First-principles data

compound & symmetry & system & functional & remark & result \\
\hline
ordered Mg$_{0.5}$Zn$_{0.5}$Se & P-4m2 & Nb-on-Mg substitution (Nb$_{\mathrm{Mg}}$), chemically ordered alloy, elemental reservoirs (Δμ$_{i}$ = 0 for all species) & HSE & a hybrid suits this metal reservoir poorly; not checked against measurements & defect formation enthalpy with the Fermi energy at midgap 2.37 eV; lowest-formation-energy charge state at midgap 1 e; ΔE$_{f}$(q = +3) with the Fermi energy at the VBM -0.05 eV; ΔE$_{f}$(q = +2) with the Fermi energy at the VBM 0.09 eV; ΔE$_{f}$(q = +1) with the Fermi energy at the VBM 0.90 eV; ΔE$_{f}$(q = 0) with the Fermi energy at the VBM 3.43 eV \\
Al4Sb3As & P-43m & Cr on Al's site, an ordered alloy, with the pure elements as reservoirs & HSE & a hybrid suits this metal reservoir poorly; not checked against measurements & defect formation enthalpy with the Fermi energy at midgap 1.45 eV; lowest-formation-energy charge state at midgap -1 e; ΔE$_{f}$(q = 0) with the Fermi energy at the VBM 1.46 eV; ΔE$_{f}$(q = -1) with the Fermi energy at the VBM 2.16 eV \\
rhombohedral YOF & - & K at an interstitial site (K$_{\mathrm{i}}$), Δμ$_{i}$ = 0 for all elements, relative to the elemental phases & rev-vdW-DF2 with HSE06 band edges & a lower state may be missing; not converged with the cell's size; not checked against measurements & defect formation enthalpy with the Fermi energy at midgap 2.29 eV; lowest-formation-energy charge state at midgap 1 e \\
ordered In$_{0.25}$Al$_{0.75}$P & P-43m & Ar at an interstitial site (Ar$_{\mathrm{i}}$), chemically ordered alloy, elemental reservoirs (Δμ$_{i}$ = 0 for all species) & rev-vdW-DF2 with HSE06 band edges & a lower state may be missing; not checked against measurements & defect formation enthalpy with the Fermi energy at midgap 4.69 eV; lowest-formation-energy charge state at midgap 0.00 e \\
2H-MoSe$_{2}$ & - & Au-on-Mo substitution (Au$_{\mathrm{Mo}}$), Δμ$_{i}$ = 0 for all elements, relative to the elemental phases & rev-vdW-DF2 with HSE06 band edges & not checked against measurements & defect formation enthalpy with the Fermi energy at midgap 5.31 eV; lowest-formation-energy charge state at midgap 0.00 e \\
HfSiO4 & I41/amd & interstitial N, with the pure elements as reservoirs & rev-vdW-DF2 with HSE06 band edges & a lower state may be missing; not checked against measurements & defect formation enthalpy with the Fermi energy at midgap 4.72 eV; lowest-formation-energy charge state at midgap -1 e \\
GaAl3P4 & P-43m & As on Ga's site, an ordered alloy, with the pure elements as reservoirs & r2SCAN with HSE06 band edges & not checked against measurements & defect formation enthalpy with the Fermi energy at midgap 2.53 eV; lowest-formation-energy charge state at midgap 1 e \\
sphalerite (ZnS) & - & Si-on-Zn substitution (Si$_{\mathrm{Zn}}$), Δμ$_{i}$ = 0 for all elements, relative to the elemental phases & r2SCAN with HSE06 band edges & not checked against measurements & defect formation enthalpy with the Fermi energy at midgap 2.18 eV; lowest-formation-energy charge state at midgap 2 e \\